DFT results

ordered K2.5Na0.5Sb [P3m1] | r2SCAN meta-GGA | formation energy: -0.53 eV per atom
beta-Ge3N4 | SevenNet-0 (machine-learned potential) | formation energy: -0.12 eV per atom [experiment: Ge3N4 (phase not stated): formation enthalpy -15.1 kcal/mol (298 K)]
ordered Ga1.5Al0.5O3 [R3] | PBE+D3(BJ) | formation energy: -2.20 eV per atom
ZrTe2 [P-3m1], sheet, 1L | DFT-LDA (remark: doubtful: it includes the strain energy of another functional's geometry) | formation energy: -0.80 eV per atom
Zr2AlC MAX phase | PET-MAD-S 1.6 (machine-learned potential) | formation energy: -0.77 eV per atom
K2TiF6 [P-3m1] | DFT-LDA (remark: doubtful: it includes the strain energy of another functional's geometry) | formation energy: -3.47 eV per atom
Cd2MnS3 [Imm2] | DFT (PBE) (remark: doubtful: it includes the strain energy of another functional's geometry) | formation energy: -0.70 eV per atom
Cd3CoSe2S2 [Amm2] | DFT (PBE) | formation energy: -0.44 eV per atom